Simulation summary

Task: estimate the DFT-PBE result for the tantalum titanium silicide TaTi3Si4 (Pmmm).
Answer: lattice constant a 3.602 Å, lattice constant b 4.399 Å and lattice constant c 7.564 Å

Q: What does DFT-PBEsol give for sodium plumbite (P2_12_12_1)?
A: The lattice constant a is 5.030 Å, the lattice constant b is 6.753 Å and the lattice constant c is 9.823 Å.

Task: estimate the DFT-PBE result for a substitutional Pb impurity at the Sc site (PbSc) in scandium oxide (R-3c) (3.57% Pb-doped).
Answer: lattice constant a 5.386 Å, lattice constant c 14.37 Å, mean distance from the doped site to its 6 nearest neighbours 2.350 Å and change in volume per atom 1.230 %

Task: estimate the rVV10 result for a substitutional Bi impurity at the Mo site (BiMo) in WMoSTe3 (P3m1) (1/4 substitution).
Answer: lattice constant a 3.594 Å, lattice constant c 13.72 Å, mean distance from the doped site to its 6 nearest neighbours 2.930 Å and change in volume per atom 5.233 %